Simulation summary

Calculations on gaseous Ta(NtBu)(OH) (name: (tert-butylimido)(hydroxo)tantalum) with binary-encounter-Bethe (BEB) theory on G0W0 levels//ωB97X-D3(BJ) (remark: not checked against measurements; spin-contaminated) yield a total electron ionization cross section at 8 eV of 0.515 Å², a total electron ionization cross section at 10 eV of 1.45 Å², a total electron ionization cross section at 12 eV of 2.62 Å², a total electron ionization cross section at 15 eV of 5.18 Å², a total electron ionization cross section at 20 eV of 10.0 Å² and a total electron ionization cross section at 30 eV of 16.5 Å².